We ran PBE on trigonal CdHgSeTe in P3m1 (remark: doubtful: it includes the strain energy of another functional's geometry) and found that its E_f is -0.3 eV per atom.
We ran PBEsol on rhombohedral Li4Fe3CoO8 in R-3m and found that its E_f is -1.6 eV per atom.
We ran r²SCAN on ThCu2Sn2 in P4/nmm and found that its volume is 21 A^3/atom.
We ran PET-MAD-S 1.6 (machine-learned potential) on Pb3Ge5 in P3m1 and found that its lowest optical phonon frequency at Γ (imaginary shown as negative) is 18.13 1/cm.
We ran PBEsol on trigonal As2AlNP2 in P3m1 and found that its volume is 20 A^3/atom.
When orthorhombic Pb6W2O10Br3Cl in Amm2 (uniaxial strain ∥ [001]: +1%) is calculated with PBE, the hole eff. mass (directional harmonic avg.) is 0.960 m₀, the strain-induced change in total energy is 0.091 meV per atom and the uniaxial stress (+ tensile, − compressive) is 0.267 GPa.
We ran LDA on triclinic PdPtS4O10 in P-1 (remark: doubtful: it includes the strain energy of another functional's geometry) and found that its E_f is -1.2 eV per atom.
When hexagonal Cs2Zn3N2Se in P6/mmm is calculated with PBE, the electron effective mass m* is 0.23 m₀.
We ran PBEsol on hexagonal MgZn2Te3 in P63mc (with the lattice vectors of CdZn2Te3) and found that its electron effective mass m* is 0.10 m₀.
We ran LDA on trigonal GaBPSb in P3m1 ((10-10) plane strained biaxially by +1.6%, remaining dimensions unchanged) and found that its strain-induced change in total energy is 7.137 meV per atom and its average of the two in-plane principal stresses (tension taken as positive) is 3.737 GPa.
We ran PBE+D3(BJ) on a two-dimensional structure of CdInAlS4 and found that its electron effective mass m* is 0.22 m₀.
We ran PBEsol on tetragonal ZnPbO2 in P4mm (under 3 GPa pressure) and found that its calculated minimum direct band gap is 1.375 eV.
When cubic CaMoO3 in Pm-3m (under 20 GPa pressure) is calculated with WC, the electronic density of states near the Fermi level (within about 0.2 eV) is 0.311 states/eV per atom.
When tetragonal Pt4AgAuIn2 in P4/mmm is calculated with PW91 (remark: doubtful: it includes the strain energy of another functional's geometry), the E_f is -0.2 eV per atom.
We ran PBE on L12-ordered Fe3Pt and found that its electronic density of states near the Fermi level (within about 0.2 eV) is 1.081 states/eV per atom, its average Fermi velocity is 3.132 10⁵ m/s, its degree of spin polarisation around E_F is -70.15 %, its C11 is 183.0 GPa, its C12 is 204.4 GPa and its C44 is 36.61 GPa.
We ran PBEsol on tetragonal Ba2TiSnO6 in P4/mmm (uniaxial strain ∥ [110]: +3%) and found that its hole eff. mass (directional harmonic avg.) is 1.107 m₀, its strain-induced change in total energy is 8.945 meV per atom and its uniaxial stress (+ tensile, − compressive) is 7.341 GPa.
We ran HSE06 on zinc-blende AlP in F-43m (-0.5% biaxial strain in the (110) plane) and found that its calculated minimum direct band gap is 4.251 eV. As measured, unstrained AlP (zincblende, F-43m) has a smallest direct gap of 3.62 eV (298 K).
We ran PBEsol on a two-dimensional structure of HfSSe (biaxial strain ε_∥ = +0.8%) and found that its ⟨d_NN⟩ is 2.583 Å, its vertical height h between the lowest and highest atoms is 2.986 Å, its min. Hf–1NN distance is 2.539 Å and its longest Hf bond length in the first coordination shell is 2.672 Å.
We ran MACE-MPA-0 (machine-learned potential) on t-HfO2 and found that its E_f is -3.7 eV per atom. Measurements on HfO2 (phase not stated) find a formation enthalpy of -1140 kJ/mol, or -3.94 eV/atom (298 K).
We ran PBE+D4 on cubic Na6Te2O8FCl in Fm-3m and found that its calculated VBM–CBM gap is 2.8 eV.
We ran PBE on rhombohedral Zn3Ga2O6 in R3m (biaxially strained by +2% in the (0001) plane) and found that its volume is 12 A^3/atom.
When In3GaTe2Se2 in Cm (-1% uniaxial strain along [100]) is calculated with LDA (remark: doubtful: the gap is so narrow that the bands may be crossed or inverted), the calculated minimum direct band gap is 0.142 eV.
We ran MACE-MPA-0 (machine-learned potential) on Ti8O13 in R-3 and found that its E_f is -3.1 eV per atom.
We ran PBE on tetragonal WN in I4/mmm and found that its electronic density of states near the Fermi level (within about 0.2 eV) is 0.397 states/eV per atom.